Calculated properties

DFT-HSE06 run on ordered Sr0.5Ca1.5AuSb (P-4m2, #115) finished: atomic volume = 28 A^3/atom